Simulation summary

We ran PBEsol on the step along [010] on the Al-ended (100) surface of RuAl (space group Pm-3m, no. 221) (one-layer step without reconstruction, taken from a (401) vicinal with 11.9 Å terraces, most stable PBEsol edge at the centre of the chemical potential window, lowest coordination at Al (CN 6), 0.5 more Al per period along the step than bulk and terraces account for, reported for the Ru atom of CN 12, counting neighbours out to 3.09 Å) and found that its displacement Δz from the ideal bulk site along the outward normal of the vicinal surface is 0.09 Å, its average change from bulk in the lengths of bonds to neighboring atoms is -0.5 % and its centre of gravity of the occupied d states referenced to the Fermi energy is -2.50 eV.